First-principles data

Task: estimate the hybrid DFT (HSE06) result for regular homopolar Si-Si bond near the Si₄O₅N₂/Si(001) interface (1.0 Å into the Si from interface 1, at a site bonded to 1 O + 3 Si) (remark: one site in one model).
Answer: shortest distance across the site, Si-Si (charge state 0) 2.51 Å